First-principles data

Within PBE0-D3(BJ), the gas-phase reaction Se(NEtMe)2 + NH3 → Se(NH2)(NEtMe) + HNEtMe (remark: not checked against measurements) is found to have a ΔH(298 K) of reaction of 13.6 kJ/mol and a ΔS_rxn at 298 K and 1 bar of 33 J/(mol K).

One impact of a neutral 15 eV Ar atom on rearranged form of amorphous SiO2 with F (incident along the normal, aimed at a point 0.1 Å from the middle of the widest gap between the top atoms, on a line that passes 1.84 Å from F 0.5 Å below the top and 1.56 Å from O 1.2 Å below the top, slab at 0 K, depths below the host's highest atom, negative above it) was studied in r2SCAN molecular dynamics (remark: one trajectory, not a mean; a learned potential made the glass), where its depth coordinate of the projectile at time 53 fs equals 1.50 Å, its depth coordinate of the projectile at time 63 fs equals 2.01 Å, its depth coordinate of the projectile at time 72.7 fs equals 2.36 Å, its depth coordinate of the projectile at time 133.5 fs equals 2.05 Å, its depth coordinate of the projectile at time 234.5 fs equals 1.30 Å and its depth coordinate of the projectile at time 354.5 fs equals 0.30 Å.

the reaction AlH2(acac)* → AlH(acac)* + H* on Al/Ir-terminated IrAl(110) (acac: acetylacetonate) was studied in rev-vdW-DF2 (remark: this method missed its lab check), where its transition-state energy relative to the gas-phase reactant equals -3.52 eV.

Within B2GP-PLYP-D3(BJ)//ωB97X-D3(BJ), the gas-phase dissociation InMe(NH3) → In(NH3) + CH3 (remark: not checked against measurements) is found to have a bond strength (BDE, 0 K) of 2.22 eV.

Within r2SCAN+rVV10 with HSE06 band edges, Fe on In's site in In3AlAs4 (P-43m) (an ordered alloy, in the growth that favours it most, with chemical potentials relative to the elements of -0.02 eV for Fe and -0.48 eV for In) (remark: not checked against measurements) is found to have a formation energy E_f of the defect with charge 0 for a Fermi level at the top of the valence band of 1.06 eV, a formation energy E_f of the defect with charge -1 for a Fermi level at the top of the valence band of 1.86 eV, a formation energy E_f of the defect with charge -2 for a Fermi level at the top of the valence band of 3.69 eV and a formation energy with the Fermi level at midgap of 1.06 eV.

Within r2SCAN, a Ga dopant on an Al site in Al7BN8 (Cm) (chemically ordered alloy, 4b site, 4 N neighbors, mean bond length 1.90 Å) (remark: this charge state isn't settled) is found to have a nearest-neighbor Ga-N distance (charge state -2) of 1.89 Å and a Δr(Ga) from the lattice site, q = -2 of 0.02 Å.

Within transition-state theory on optB88-vdW//r2SCAN+rVV10, the reaction SiMe3(NMe2) → C5H14NSi* + H* (by C-H scission; SiMe3(NMe2) = (dimethylamino)trimethylsilane) on bare TiC(100) (1.21 nm² cell, gas at 10 Pa) (remark: r2SCAN+rVV10 missed its lab check on sticking probabilities; the product can fall back, so it assumes a further step that takes 1 s; with estimated vibrations) is found to have a common logarithm of the net per-site reaction rate in s⁻¹ at 150 °C, competition from other reactions ignored of -15.3, a common logarithm of the net per-site reaction rate in s⁻¹ at 250 °C, competition from other reactions ignored of -15.5, a common logarithm of the net per-site reaction rate in s⁻¹ at 350 °C, competition from other reactions ignored of -15.5 and a common logarithm of the net per-site reaction rate in s⁻¹ at 450 °C, competition from other reactions ignored of -15.6.

HfCl4 adsorbed on a full inhibitor layer of p-toluidine (bound by toluidine → C7H8N* + ½ H2; 2.0 per nm²) on pristine W(110) (1.48 nm² slab cell, gas phase at 10 Pa) was studied in transition-state theory on optB88-vdW//r2SCAN+rVV10 (remark: not checked against measurements; with estimated vibrations), where its log10 of the equilibrium fractional coverage of the molecular (non-dissociated) precursor state at 250 °C, ignoring its reactions equals -2.1.

An interstitial Cl atom in Mo3Al (Pm-3n) (lowest-energy site, Cl coordinated by 3 Mo and 2 Al, Cl from HCl with H2 as by-product) was studied in RPBE on rescaled r2SCAN geometries (remark: not checked against measurements), where its solution energy E_sol excluding zero-point energy equals 7.34 eV and its energy of solution corrected for zero-point vibrations using r2SCAN frequencies equals 7.36 eV.

the elementary step CH3N(C)CH2CN(CH2)CH3* + O* → CH3N(C)CH2CN(CH)CH3* + OH* on Ni(111) was studied in optB88-vdW//rev-vdW-DF2 (remark: the same calculation in rev-vdW-DF2 missed its lab check), where its barrier height from the separately adsorbed reactants equals 1.37 eV.

Within HSE06, interstitial Mo in 4H-SiC (P63mc) (net spin 2 μB at charge +2 and 1 μB at charge +1) (remark: the spin is unsure; such values missed their lab check) is found to have a FWHM at 0 K of the luminescence from electron capture by a centre of charge +2 of 0.37 eV.

a peroxide defect formed by hole self-trapping (charge state +2) in low-density a-InGaZnO4 (5.53 g/cm³) (on atoms up to a few Å from a valence-band-edge O atom initially bound to Zn at 1.89 and 1.91 Å and to In at 2.13 Å) was studied in DD-PBE0 (remark: a learned potential made the glass; not checked against measurements, and a related check on crystals missed; one site in one model), where its charge-state transition level (2+/0) under the CBM equals 2.28 eV and its charge-state transition level (2+/0) referenced to the VBM equals 1.21 eV.

the gas-phase reaction Zr(MeCp)2Me(OMe) + H2O → Zr(MeCp)2Me(OH) + MeOH was studied in transition-state theory on CCSD(T)//PBE0-D3(BJ) (remark: not checked against measurements; the saddle lies below the separated products; the barrier from the reactants' complex may be much higher), where its log10 of the pseudo-first-order rate coefficient (s⁻¹) at 200 °C under 100 Pa of the co-reactant equals -0.2, its log10 of the pseudo-first-order rate coefficient (s⁻¹) at 300 °C under 100 Pa of the co-reactant equals 0.1 and its log10 of the pseudo-first-order rate coefficient (s⁻¹) at 400 °C under 100 Pa of the co-reactant equals 0.3.

Within PBE0-D3(BJ)//ωB97X-D3(BJ), gaseous COI2 (name: diiodooxocarbon) (remark: not checked against measurements) is found to have an electron affinity (vertical) of 1.05 eV, an EA_ad of 2.41 eV and an anion vertical electron detachment energy (VEDE) of 3.55 eV.

Within HSE06, a Hf dopant on an Al site in α-alumina (R-3c) (remark: a further charge may be stable; this method missed its lab check) is found to have an upper limit of the stable charge-state range of 1 e.

A Cd dopant on a Ga site in gallium nitride (defect charge -1, conc. 1E20 cm-3, temp. 300 K, relaxation-time approx., w/o free-carrier scattering) was studied in r2SCAN + T-matrix and Boltzmann transport (remark: this method missed its lab check on dopants that give free carriers; the defect's scattering is probably a little low), where its ν at 50% cumulative κL equals 2.1 THz and its phonon mean free path (MFP) at which cumulative κ reaches 50% of the total equals 670 nm.